When a neutral Rb vacancy (14-fold site) in Rb5NaO2Te [P4/mmm] (36-atom cell) is calculated with N12, the total spin magnetic moment of the cell is 1 μB and the maximum local spin moment is 0.161 μB.
When a (100) film of AlZn₂Cu₅ (~7 Å slab cut parallel to {110} of the tetragonal parent structure, with Sn occupying the outermost Al sites) is calculated with HISS (remark: doubtful), the density of states N(E) averaged over approximately E_F ± 0.2 eV is 0.261 states/eV per atom.
We ran HSE06 hybrid DFT on the (110) facet of CuNiSc [No. 107] (film 4.5 angstroms in thickness) and found that its electron work function is 3.1 eV.
When the (11-20) facet of FeNaO₆I [No. 149] (film 5.0 angstroms in thickness) is calculated with HISS, the ionisation energy is 8.8 eV.
We ran DFT-LDA on a neutral Ni vacancy defect (VNi) (site 1 of 2) in Ni₃CoSi₈ [No. 69] (24-atom supercell) and found that its density of states N(E) averaged over approximately E_F ± 0.4 eV is 0.273 states/eV per atom.
When the (010) facet of V₃Ti₅C₂N₂ [No. 8] (film 10.2 angstroms in thickness) is calculated with r2SCAN+rVV10, the E_surf is 2.7 J/m^2.
When the (110) facet of GaFeV₂ [No. 40] (film 9.3 angstroms in thickness) is calculated with r2SCAN meta-GGA, the density of states N(E) averaged over approximately E_F ± 0.2 eV is 0.821 states/eV per atom.
We ran BLYP on the (110) facet of La₄CSe₃ [No. 13] (film 10.7 angstroms in thickness) and found that its electron work function is 2.0 eV.
When the (010) facet of GaY₃Si₃ [No. 44] (film 10.4 angstroms in thickness) is calculated with r2SCAN meta-GGA, the E_surf is 1.6 J/m^2.
We ran PBEsol+DMFT on S substituting for O (next to 2 Ta) in Ba2FeTaO6 [P4/mmm] (1 in 24) (remark: not the ground state) and found that its largest long-lived d-shell local moment in the paramagnetic state is 4.680 μB and its largest instantaneous d-shell moment m_inst is 4.710 μB.
We ran vdW-DF-C09 on a neutral In vacancy defect (VIn) (4-fold site) in hexagonal zinc thioindate [No. 186] (42-atom supercell) (remark: doubtful: the moment doesn't fit the electron count, so bands are partly filled on this k-mesh) and found that its total spin magnetic moment of the cell is 1.862 μB and its maximum local spin moment is 0.356 μB.
We ran SCAN+rVV10 on a neutral Rh vacancy defect (VRh) in In₃AuRh₂Y₃ [No. 157] (vs. pure elements, 27 atoms/cell) (remark: doubtful: it includes the strain energy of another functional's geometry) and found that its energy of formation is 1.7 eV.
When a (100) film of Co₂IrHf₂ (thickness ≈ 10 Å, indices referred to the ordered cell, Ru substituted for the outermost Co) is calculated with HSEsol, the density of states N(E) averaged over approximately E_F ± 0.2 eV is 0.558 states/eV per atom.
We ran r2SCAN meta-GGA on a (100) film of ZnAgHf (roughly 8 angstroms thick, using the ordered phase's crystallographic axes) and found that its electron work function is 3.8 eV.
We ran PET-OMat-S (machine-learned potential) on the (110) facet of CuCo₂Nb [No. 225] (film 4.1 angstroms in thickness) and found that its E_surf is 2.1 J/m^2.
When the (001) surface of NiAu8 [I4/mmm] (8.0 Å film) is calculated with MACE-MPA-0 (machine-learned potential), the E_surf is 1.0 J/m^2.
We ran GGA-PBEsol on a neutral Fe vacancy defect (VFe) in FeZr [No. 221] (32-atom supercell) and found that its density of states N(E) averaged over approximately E_F ± 0.4 eV is 0.631 states/eV per atom, its spin polarisation in the vicinity of the Fermi level is 3.51 % and its maximum local spin moment is 0.271 μB.
When the (101) facet of Hf₃Si₂ [No. 127] (film 8.0 angstroms in thickness) is calculated with r2SCAN meta-GGA, the mean distance to the closest neighbouring atom is 2.605 angstrom, the film thickness measured between the outermost atomic centers is 7.247 angstrom and the minimum atomic pair distance r_min is 2.409 angstrom.
When the (100) facet of AlGaSrSe₄ [No. 125] (film 15.3 angstroms in thickness) is calculated with HSE06 hybrid DFT, the ionisation energy is 6.7 eV.
We ran MACE-MPA-0 (machine-learned potential) on Co substituting for Cu (site 2 of 4) in MnCu6Ga [Amm2] (1 in 24) and found that its substitution energy E_sub is 0.0 eV.
We ran HSE06 hybrid DFT on Ga₃AlAg₄Te₈ [No. 1] and found that its average bond length from Al to its 4 closest atoms is 2.636 angstrom.
We ran r2SCAN meta-GGA on NiCu₅Pt₂Fe₂ [No. 6] and found that its density of states N(E) averaged over approximately E_F ± 0.4 eV is 0.583 states/eV per atom, its spin polarisation in the vicinity of the Fermi level is -30.75 % and its maximum local spin moment is 3.007 μB.
When the (101) surface of Nb4CoAs [P4/mcc] (7.8 Å film) is calculated with WC, the electron work function is 4.1 eV.
When CdRbKCl₂Br₂ [No. 63] is calculated with GGA-PBEsol, the formation energy is -1.6 eV per atom.
We ran r2SCAN+SOC on a neutral Pd vacancy (site 2 of 5) in ZrPd14Au [P4/mmm] (32-atom cell, from the pure elements) (remark: doubtful: it includes the strain energy of another functional's geometry) and found that its energy of formation is 1.0 eV.
We ran r2SCAN+SOC on the (100) facet of RbCuCl₃ (rubidium copper trichloride) [No. 139] (film 6.8 angstroms in thickness) (remark: doubtful: it includes the strain energy of another functional's geometry) and found that its E_surf is 0.2 J/m^2.
We ran r2SCAN+rVV10 on a Na dopant on a Si site (NaSi) in Ba₃SiO₅ (tribarium silicate) [No. 140] (on 1 of 4 sublattice sites) and found that its total spin magnetic moment of the cell is 3 μB and its maximum local spin moment is 0.519 μB.
We ran DFT-LDA on a Na dopant on a K site (NaK) in elpasolite AlLiK₂H₆ (on 1 of 8 sublattice sites) (remark: doubtful: it includes the strain energy of another functional's geometry) and found that its substitution energy E_sub is 0.5 eV.
We ran r2SCAN meta-GGA on Al₁₁Re₄ [No. 2] and found that its lattice parameter along the a axis is 5.130 angstrom, its unit cell dimension b is 5.168 angstrom and its c-axis lattice parameter is 8.941 angstrom.
When a Rh dopant on a Nb site (RhNb) in A15 IrNb₃ (on 1 of 24 sublattice sites) is calculated with HSE06 hybrid DFT, the density of states N(E) averaged over approximately E_F ± 0.4 eV is 0.503 states/eV per atom.
When the (10-10) facet of Al₃AuIr₂Zr₃ [No. 189] (film 18.9 angstroms in thickness) is calculated with GGA-PBEsol, the E_surf is 2.3 J/m^2.
When the (010) surface of TaRh2 [Cmmm] (6.0 Å film) is calculated with HSE06 hybrid DFT (remark: doubtful: it includes the strain energy of another functional's geometry), the E_surf is 2.9 J/m^2.